crystal; system; functional; remark; result
free-standing (011) slab of monoclinic (P21/c) Hf0.5Zr0.5O2 with 8 cation layers; Hf planes alternating with Zr planes, HCl coverage: 3 per 38 Å² cell on each face; one-shot HSE06 on r²SCAN+rVV10 orbitals and geometries; "not checked against measurements; some molecules are loosely bound and turn easily; sensitive to the arrangement of H; the k-mesh can miss a band edge"; "χ (from bulk CBM, face with higher E_vac) 4.05 eV; electron affinity measured from the bulk E_C to the lower of the two surface vacuum levels 3.27 eV"
P-3m1 hexagonal La2O3 (10-11) film, free-standing, 6 cation layers; 3 HF adsorbed per side per 55 Å², (2×1) surface unit cell, indices of the 3.9 × 3.9 × 6.1 Å bulk cell; r²SCAN+rVV10; "not checked against measurements; sensitive to the arrangement of H; the k-mesh can miss a band edge"; E_ea relative to the bulk conduction-band edge (mean of both sides) 2.00 eV
a free-standing (101) film of 6 cation layers cut from anatase (I41/amd) TiO2; 2×1 cell, bare, doped with 2 La for Ti and 1 O vacancy per 39 Å² cell, dopants in the middle layers; one-shot HSE06 on r²SCAN+rVV10 orbitals and geometries; "not checked against measurements; one-shot gaps come out too wide in this compound; the k-mesh can miss a band edge"; "χ (face with higher E_vac) 4.51 eV; E_EA on the low-vacuum-level side of the slab 3.87 eV; calculated energy band gap (counting any surface states) 3.99 eV"
unsupported (101) slab of rutile GeO2 (space group P42/mnm) containing 6 cation layers; cell: 2×1, cell area: 46 Å², NH3 uptake: 2 per face per cell; r²SCAN+rVV10; "not checked against measurements; sensitive to the arrangement of H; the k-mesh can miss a band edge"; E_ea relative to the bulk conduction-band edge (mean of both sides) 3.35 eV
free-standing (-101) slab of monoclinic (P21/c) ZrO2 with 8 cation layers; 4 H2O adsorbed on each surface per 35 Å² cell; r²SCAN+rVV10; "not checked against measurements; some molecules are loosely bound and turn easily; sensitive to the arrangement of H; the k-mesh can miss a band edge"; E_ea relative to the bulk conduction-band edge (mean of both sides) 2.86 eV
freestanding (010)-oriented film of θ-phase Al2O3 (C2/m, 10 cation layers thick); Miller indices referred to a 11.8 × 2.9 × 5.6 Å cell, clean surface; one-shot HSE06 on r²SCAN+rVV10 orbitals and geometries; "not checked against measurements; the k-mesh can miss a band edge"; E_ea relative to the bulk conduction-band edge (mean of both sides) 2.77 eV
free-standing (-101) slab of monoclinic (P21/c) HfO2 with 8 cation layers; 3 HCl adsorbed on each surface per 35 Å² cell; r²SCAN+rVV10; "not checked against measurements; some molecules are loosely bound and turn easily; sensitive to the arrangement of H; the k-mesh can miss a band edge"; E_ea relative to the bulk conduction-band edge (mean of both sides) 4.24 eV
C2/m β-Ga2O3 as a free-standing (-201) film of 6 cation layers; p(2×1), on each face 1 O each exchanged for 2 Cl per 45 Å² cell, hkl on a = 12.2, b = 3.0, c = 5.8 Å; one-shot HSE06 on r²SCAN+rVV10 orbitals and geometries; "not checked against measurements; the k-mesh can miss a band edge"; E_ea relative to the bulk conduction-band edge (mean of both sides) 5.67 eV
unsupported (110) slab of rutile TiO2 (space group P42/mnm) containing 4 cation layers; 2×1 cell, 1 × (O → 2 Cl) on each face, 38 Å² cell; r²SCAN+rVV10; "not checked against measurements; the k-mesh can miss a band edge"; E_ea relative to the bulk conduction-band edge (mean of both sides) 5.93 eV